| crystal | symmetry | method | magnetic moment [μB per atom] |
|---|---|---|---|
| orthorhombic Zn₂NBr | Pna2₁, orthorhombic | r2SCAN+rVV10 | 0.0 |